Computed values

DFT (PBE) predicts that W₄GaS₈(001) surface (No. 216) (slab thickness = 14.7 Å) has a vacuum work function of 4.63 eV.
DFT (PBE) gives delta-WN(11-20) surface (No. 187) (slab thickness = 8.6 Å) a vacuum work function of 4.48 eV. Measurements on WN (phase not stated) find a work function of 5 eV.
DFT (LDA) gives a sheet of VSnS4 (P2/m) (2 layers) a vacuum work function of 6.06 eV.
DFT (PBE) predicts that the (001) surface of Ag (Fm-3m) (6.1 Å film) has a vacuum work function of 4.35 eV. In the lab, it shows a work function of 4.64 eV (fcc, single crystal, (001) face).